Crystal, Space group, System, Method, Remark, Result
α-Zn3V2O8, -, -, HSE06 hybrid DFT, -, formation energy -2.02 eV/atom
monoclinic CoAsO4, C2/m, "2D form, 2L", sX-LDA, -, electron affinity 5.06 eV
monoclinic HfSbTe4, C2/m, "2D form, 1L nanosheet", r2SCAN+D3(BJ), -, formation energy -0.40 eV/atom
monoclinic MnAsSe(001) surface, P2_1/c, t_film = 8.0 Å, DFT (PBEsol), -, magnetic moment 0.40 μB/atom
rocksalt CaO, Fm-3m, "Si on the O site, 1 of 16 replaced", r2SCAN meta-GGA, -, lattice constant a 4.891 Å; mean distance from the doped site to its 6 nearest neighbours 2.659 Å; change in volume per atom 6.144 %
orthorhombic Cs3NaTe4(010) surface, Immm, t_film = 16.1 Å, DFT (PBEsol), -, work function 3.47 eV
monoclinic TiV6Mn2, C2/m, -, MACE-MPA-0 (machine-learned potential), without LO-TO splitting, highest zone-center phonon 283 cm-1
triclinic Tl3TiOF5, P1, "Zr on the Ti site, 1 of 4 replaced", DFT (PBEsol), -, substitution energy -0.86 eV
K2SiH6, P-3m1, "(11-20) surface, 7.9 Å film", DFT-LDA, -, ionization potential 3.72 eV
tetragonal HfTiAg2(110) surface, P4mm, t_film = 7.1 Å, r2SCAN+SOC, doubtful: it includes the strain energy of another functional's geometry, surface energy 1.76 J/m2
ScAsTe, -, "thin film exposing the (010) face, film thickness ~8 Å, plane indexed on the ordered lattice, P replacing the outermost As atoms", DFT (PBEsol), -, mean distance to the nearest neighbour 2.604 Å; height between the outermost atoms 5.959 Å; distance from a replaced site to the nearest atom of the rest of the film 2.335 Å
L21 FeCo2Ga, -, "Ru on the Fe site, 1 of 8 replaced", r2SCAN meta-GGA, -, lattice constant a 5.694 Å; mean distance from the doped site to its 8 nearest neighbours 2.492 Å; change in volume per atom 1.219 %